Simulation summary

Ni2Al3 [I4/mmm, tetragonal] was studied in HSE06, where its density of states within about 0.4 eV of the Fermi level equals 0.196 states/eV per atom.
Within HISS, NdHg [Pm-3m, cubic] (remark: doubtful: the run may have ended in a false, metastable or unconverged electronic or spin state) is found to have a density of states within about 0.4 eV of the Fermi level of 1.115 states/eV per atom, a spin polarisation near the Fermi level of 44.04 % and a largest spin moment on one atom of 3.911 μB.
Within rev-vdW-DF2, Ti2W2S5Se3 [Cm, monoclinic] is found to have a density of states within about 0.4 eV of the Fermi level of 0.555 states/eV per atom.
SrCaMgGa7 [P-4m2, tetragonal] ((2,2) superlattice) was studied in LDA, where its density of states within about 0.4 eV of the Fermi level equals 0.247 states/eV per atom.